Compound & Symmetry & System & Functional & Remark & Result & observed \\
\hline
wurtzite HgS & - & - & PBEsol & - & heat of formation -0.17 eV atom⁻¹ & HgS (P3121): formation enthalpy = -58.2 kJ/mol (298 K, red form) \\
ZrNbRu2Co2 & Imm2 & - & HSE06 & - & calculated band gap Eg 0.00 eV & - \\
MoMnGaC & P-3m1 & - & PET-OMat-S (machine-learned potential) & - & wavenumber of the lowest-lying optical phonon at the Brillouin zone centre (negative if imaginary) 77.71 cm-1 & - \\
ScBi₃Se₄Te₂ & Cm & - & PET-OMat-S+D3(BJ) (machine-learned potential) & - & arithmetic mean of the Voigt and Reuss shear moduli 19.36 GPa; VRH-averaged elastic modulus E 49.23 GPa; ν_VRH 0.272 & - \\
Y₂ScAlO₆ & R3̄ & -0.8% axial strain in the [0001] direction & SevenNet-l3i5 (machine-learned potential) & without LO-TO splitting & ω_max(Γ) 692 cm-1 & - \\
K₂YAsO₄ & P2/m & - & HSE06 & - & calculated minimum vertical band gap 3.030 eV; median optical transition energy E_med 7.386 eV & - \\
FeSb₂O₆ & P3̄1c & - & LDA & doubtful: it includes the strain energy of another functional's geometry & heat of formation -1.43 eV atom⁻¹ & - \\
MgTl2HfTe4 & P4/nbm & - & HSE06 & doubtful: it includes the strain energy of another functional's geometry & total energy with respect to the I4̄2m-ordered phase 4.184 meV atom⁻¹ & - \\
SrPd₄O₈ & R3̄m & +1.5% (0001) biaxial strain & PET-MAD-S 1.6 (machine-learned potential) & - & total energy per atom referenced to zero strain 5.266 meV atom⁻¹; average in-plane stress (tensile positive) 3.764 GPa & - \\
CsKCuBrCl6 & I-4m2 & - & DD-r²SCANH & doubtful: the result may owe much to the strain of another method's geometry & calculated band gap Eg 1.58 eV & - \\
Ti3NbRu3Co & Amm2 & - & MACE-MPA-0 (machine-learned potential) & - & B0 203 GPa & - \\
Ag₃PTe₄ & P4̄3m & - & r2SCAN & - & density 5.862 g/cm^3; average nearest-neighbor distance 2.630 Å; cell length a 6.258 Å; Te-site bond distance averaged over the first neighbor shell 2.547 Å & - \\
ordered Mg₀.₂₅Cd₀.₂₅Zn₀.₅O & I4̄2m & - & HSE06 & - & conduction-band effective mass 0.26 m0 & - \\
Ti₃Si & Pm3̄n & - & PET-OMat-S (machine-learned potential) & - & arithmetic mean of the Voigt and Reuss shear moduli 51.64 GPa; VRH-averaged elastic modulus E 135.4 GPa; elastic modulus C11 200.3 GPa; elastic modulus C12 79.16 GPa; elastic modulus C44 46.42 GPa; ν_VRH 0.311 & - \\
ordered SrIrGe₀.₅Si₀.₅ & P4mm & - & TPSS & - & heat of formation -0.67 eV atom⁻¹ & - \\
ZnAlInS₂Te₂ & C2 & - & PET-MAD-S 1.6 (machine-learned potential) & - & B0 38 GPa & - \\
BaSrAgAs & F-43m & - & PBEsol & doubtful: the gap is so narrow that the bands may be crossed or inverted & calculated minimum vertical band gap 0.488 eV & - \\
Sn₅Hg₂Se₃Te₄ & Imm2 & - & r2SCAN & doubtful: it includes the strain energy of another functional's geometry & heat of formation -0.24 eV atom⁻¹ & - \\
CaZnSi & P6₃/mmc & - & PBEsol & - & electronic DOS in a window of about ±0.2 eV centered on the Fermi energy 0.240 states/eV per atom & - \\
MnS₅F & C2 & - & PBEsol+DMFT & - & largest long-lived d-shell local moment in the paramagnetic state 4.212 μB; maximum instantaneous local moment of a d shell 4.299 μB & - \\
AgCo₃Al₄ & P4/mmm & - & r²SCAN+rVV10 & - & calculated band gap Eg 0.00 eV & - \\
MoCo₄Al₅ & P4/mmm & -1% (100) biaxial strain & WC & - & electronic DOS in a window of about ±0.2 eV centered on the Fermi energy 0.635 states/eV per atom & - \\
Mg₂ZnS₂Se & I4mm & - & rSCAN & - & hole effective mass mh* harmonically averaged over directions 0.580 m0 & - \\
Ac₂SeH₄ & R3̄m & - & r2SCAN & - & calculated band gap Eg 3.18 eV & - \\
AsS & C2/c & - & rev-vdW-DF2 & - & hole effective mass mh* harmonically averaged over directions 0.688 m0 & - \\
Fe₇Ge & I4/mmm & - & PET-OMat-S (machine-learned potential) & - & elastic modulus C44 111.8 GPa; ν_VRH 0.279; aggregate compressional wave velocity VP 5.277 km s⁻¹; polycrystalline shear wave velocity 2.921 km s⁻¹; ΘD (elastic) 427.3 K & - \\
La₂LuNiAl₃Ge₂ & Amm2 & +1% axial strain in the [010] direction & PBEsol & - & V/N 20.3 A^3/atom & - \\
Pb3Zn4Te7 & Cm & - & PBEsol & - & V/N 34.0 A^3/atom & - \\
AuCd₄ & I4/mmm & - & r2SCAN & doubtful: the cell is unstable against strain in DFT & elastic modulus C11 42.03 GPa; elastic modulus C12 82.61 GPa; elastic modulus C13 58.44 GPa; elastic modulus C33 71.27 GPa; elastic modulus C44 -22.36 GPa & - \\
Ti₂Te & P6₃/mmc & - & r2SCAN & - & elastic modulus C33 218.7 GPa; elastic modulus C44 76.09 GPa; ν_VRH 0.255; aggregate compressional wave velocity VP 5.343 km s⁻¹; polycrystalline shear wave velocity 3.064 km s⁻¹; ΘD (elastic) 372.3 K & - \\
HfTa6Nb2 & P-3m1 & - & HSE06 & - & calculated band gap Eg 0.00 eV & - \\
Cs₂InSb & P2₁/m & +1% axial strain in the [010] direction & PBEsol & - & total energy per atom referenced to zero strain 0.372 meV atom⁻¹; uniaxial stress σ (positive in tension) 0.252 GPa & - \\